{"compound": "trigonal Mg6Sc15B18F2", "space_group": "No. 157", "method": "r2SCAN", "remark": "the magnetic order is undecided", "largest atomic magnetic moment [Bohr magnetons]": 0.41, "net magnetization [T]": 0.05, "modulus of the electron spin polarization P(EF) [%]": 6, "energetic preference for ferromagnetism over the lowest-lying alternative ordering [meV per magnetic atom]": 0.0}
{"compound": "rhombohedral Cu29O16 (copper oxide)", "space_group": "No. 166", "method": "r2SCAN", "remark": "the magnetic order is undecided", "largest atomic magnetic moment [Bohr magnetons]": 0.08, "net magnetization [T]": 0.03, "modulus of the electron spin polarization P(EF) [%]": 36, "energetic preference for ferromagnetism over the lowest-lying alternative ordering [meV per magnetic atom]": 0.0}
{"compound": "Cu(BF4)F2", "space_group": "P21/c", "method": "r2SCAN+rVV10", "largest atomic magnetic moment [Bohr magnetons]": 1.15, "net magnetization [T]": 0.00, "energetic preference for ferromagnetism over the lowest-lying alternative ordering [meV per magnetic atom]": -96}
{"compound": "NiZr8As4Te8", "space_group": "R-3m", "method": "r2SCAN", "remark": "the magnetic order is undecided", "largest atomic magnetic moment [Bohr magnetons]": 0.95, "net magnetization [T]": 0.00, "modulus of the electron spin polarization P(EF) [%]": 0.00, "energetic preference for ferromagnetism over the lowest-lying alternative ordering [meV per magnetic atom]": -2}
{"compound": "hexagonal Na-Pd compound NaPd3", "space_group": "No. 194", "method": "r2SCAN", "remark": "the magnetic order is undecided", "largest atomic magnetic moment [Bohr magnetons]": 0.19, "net magnetization [T]": 0.10, "modulus of the electron spin polarization P(EF) [%]": 1, "energetic preference for ferromagnetism over the lowest-lying alternative ordering [meV per magnetic atom]": 1}
{"compound": "cubic Mg-Fe-Ir compound MgFeIr2", "space_group": "No. 225", "method": "r2SCAN", "largest atomic magnetic moment [Bohr magnetons]": 3.42, "net magnetization [T]": 0.87, "modulus of the electron spin polarization P(EF) [%]": 51, "energetic preference for ferromagnetism over the lowest-lying alternative ordering [meV per magnetic atom]": 34}
{"compound": "Sr5Sb2As", "space_group": "Pnma", "method": "r2SCAN+rVV10", "remark": "the magnetic order is undecided", "largest atomic magnetic moment [Bohr magnetons]": 0.07, "net magnetization [T]": 0.04}
{"compound": "tetragonal FeMn4BaGeAs2", "space_group": "No. 123", "method": "r2SCAN", "remark": "the magnetic order is undecided", "largest atomic magnetic moment [Bohr magnetons]": 3.66, "net magnetization [T]": 0.19, "modulus of the electron spin polarization P(EF) [%]": 11, "energetic preference for ferromagnetism over the lowest-lying alternative ordering [meV per magnetic atom]": -52}
{"compound": "trigonal Tl12Ru12O41 (thallium ruthenium oxide)", "space_group": "No. 156", "method": "r2SCAN", "remark": "the magnetic order is undecided", "largest atomic magnetic moment [Bohr magnetons]": 1.13, "net magnetization [T]": 0.00, "modulus of the electron spin polarization P(EF) [%]": 0.00}
{"compound": "orthorhombic HfFe6Si6 (hafnium iron silicide)", "space_group": "No. 71", "method": "r2SCAN", "largest atomic magnetic moment [Bohr magnetons]": 2.24, "net magnetization [T]": 0.00, "modulus of the electron spin polarization P(EF) [%]": 0.00, "energetic preference for ferromagnetism over the lowest-lying alternative ordering [meV per magnetic atom]": -10}
{"compound": "hexagonal CuNiFeBaGe2", "space_group": "No. 187", "method": "r2SCAN", "largest atomic magnetic moment [Bohr magnetons]": 3.08, "net magnetization [T]": 0.00, "modulus of the electron spin polarization P(EF) [%]": 0.00, "energetic preference for ferromagnetism over the lowest-lying alternative ordering [meV per magnetic atom]": -41}
{"compound": "rhombohedral Zr3EuC2N2", "space_group": "No. 166", "method": "r2SCAN", "remark": "the magnetic order is undecided", "largest atomic magnetic moment [Bohr magnetons]": 6.41, "net magnetization [T]": 0.00, "modulus of the electron spin polarization P(EF) [%]": 0.00, "energetic preference for ferromagnetism over the lowest-lying alternative ordering [meV per magnetic atom]": -3}
{"compound": "Rb2Co3Ni6In6Sn5", "space_group": "R-3m", "method": "r2SCAN+rVV10", "remark": "the magnetic order is undecided", "largest atomic magnetic moment [Bohr magnetons]": 1.62, "net magnetization [T]": 0.13, "modulus of the electron spin polarization P(EF) [%]": 10, "energetic preference for ferromagnetism over the lowest-lying alternative ordering [meV per magnetic atom]": 0.0}
{"compound": "tetragonal Cr-Mn compound Cr8Mn", "space_group": "No. 139", "method": "PBEsol", "remark": "the magnetic order is undecided", "largest atomic magnetic moment [Bohr magnetons]": 0.55, "net magnetization [T]": 0.00, "modulus of the electron spin polarization P(EF) [%]": 0.00, "energetic preference for ferromagnetism over the lowest-lying alternative ordering [meV per magnetic atom]": -3}
{"compound": "orthorhombic Mg8Ni15CrO24 (magnesium nickel chromium oxide)", "space_group": "No. 35", "method": "r2SCAN+U", "remark": "the magnetic order is undecided", "largest atomic magnetic moment [Bohr magnetons]": 3.07, "net magnetization [T]": 0.05, "energetic preference for ferromagnetism over the lowest-lying alternative ordering [meV per magnetic atom]": -77}
{"compound": "Co2NiPt3", "space_group": "C2/m", "method": "r2SCAN", "largest atomic magnetic moment [Bohr magnetons]": 2.19, "net magnetization [T]": 0.88, "modulus of the electron spin polarization P(EF) [%]": 50, "energetic preference for ferromagnetism over the lowest-lying alternative ordering [meV per magnetic atom]": 18.9}